Computed values

With PBE with spin-orbit coupling, self-consistent, we obtain for hexagonal Cl$_{3}$Cr (P6$_{3}$/mcm) a magnetic anisotropy constant K (PBE, self-consistent) of -0.15 MJ/m³ and an E$_{MCA}$ per magnetic atom (self-consistent GGA-PBE) of -0.093 meV.